{"formula": "Au-Ni compound Au₄Ni₃", "sg": "Cm", "xc": "PBEsol+DMFT", "calculated band gap [eV]": 0.0}